1. GaAlAs2:Cd (P-4m2, 12.5% of Ga sites, [Cd] = 1.4×10²¹ cm⁻³), ordered alloy, neutral dopants in a periodic supercell, undoped r2SCAN lattice parameters, -42m site symmetry: r²SCAN (remark: not checked against measurements) average distance from Cd to its nearest neighbors 2.588 Å, displacement of the Cd atom from its ideal lattice site 0.00 Å, mean radius R_1 of the replaced atom's first coordination shell in the dopant-free host 2.460 Å
2. AlAs (F-43m) at 6.25% Cd occupancy of the Al site (1.4×10²¹ Cd atoms per cm³), periodically repeated neutral impurity with -43m point symmetry, at the pure host's r2SCAN lattice constants: r²SCAN (remark: not checked against measurements) average distance from Cd to its nearest neighbors 2.594 Å, displacement of the Cd atom from its ideal lattice site 0.00 Å, mean radius R_1 of the replaced atom's first coordination shell in the dopant-free host 2.459 Å